Computed values

Ca3ZnTe4 [P-43m] | HSE06, with r2SCAN's spin-orbit correction | computed band gap in the photodiode 2.44 eV
Cu2MgSiTe4 [I-42m] | Boltzmann equation in r2SCAN+rVV10 | share of the lattice thermal conductivity that is tunnelling between modes at 300 K by the Boltzmann equation in r2SCAN 1.12 % | ratio of the best direction's lattice thermal conductivity to the worst's at 300 K by the Boltzmann equation in r2SCAN 1.26 | lattice thermal conductivity in its worst direction at 300 K by the Boltzmann equation in r2SCAN 5.19 W/(m K) | mean width of the phonons, as a share of their frequency, at 300 K by the Boltzmann equation in r2SCAN 1.26 % | mean lattice thermal conductivity at 300 K by the Boltzmann equation in r2SCAN 6.08 W/(m K)